Calculated properties

Measurements on MnFe2O4 (Fd-3m) find an ordered moment of 4.6 μB (spinel, for Mn, 4.2 K, tetrahedral A site, neutron diffraction) and a saturation magnetisation of 0.515 T (spinel, 290 K). PBE gives spinel Mn ferrite a maximum local magnetic moment of 3.61 μB, a spontaneous magnetization of 0.77 T, an absolute value of the spin polarization at E_F of 100 % and an energy by which FM order is favored over the best competing order of -345 meV per magnetic atom.
r2SCAN gives MnCoB [P-62m] a maximum local magnetic moment of 2.99 μB, a spontaneous magnetization of 1.69 T, an absolute value of the spin polarization at E_F of 38 % and an energy by which FM order is favored over the best competing order of 127 meV per magnetic atom.
PBE gives cubic ordered Hf₀.₅Zr₀.₅Co₂ [#216] a maximum local magnetic moment of 0.59 μB, a spontaneous magnetization of 0.27 T, an absolute value of the spin polarization at E_F of 36 % and an energy by which FM order is favored over the best competing order of 3 meV per magnetic atom.
r2SCAN predicts that monoclinic Pb₂YRuO₆ [#12] has a maximum local magnetic moment of 1.49 μB, a spontaneous magnetization of 0.00 T and an energy by which FM order is favored over the best competing order of -67 meV per magnetic atom.
r2SCAN predicts that LiRhVO4 [Imma] has a maximum local magnetic moment of 0.78 μB, a spontaneous magnetization of 0.00 T and an energy by which FM order is favored over the best competing order of -4.3 meV per magnetic atom.
r2SCAN gives trigonal Hf₉Zr₄Fe₂₃ [#157] a maximum local magnetic moment of 2.61 μB, a spontaneous magnetization of 0.90 T, an absolute value of the spin polarization at E_F of 3 % and an energy by which FM order is favored over the best competing order of 45 meV per magnetic atom.
r2SCAN gives rhombohedral Co₃Fe₂TiO₈ [#166] a maximum local magnetic moment of 3.57 μB, a spontaneous magnetization of 0.08 T and an energy by which FM order is favored over the best competing order of -170 meV per magnetic atom.
r2SCAN gives tetragonal Ir₂TiGa [#139] a maximum local magnetic moment of 0.34 μB, a spontaneous magnetization of 0.17 T, an absolute value of the spin polarization at E_F of 1 % and an energy by which FM order is favored over the best competing order of 5 meV per magnetic atom.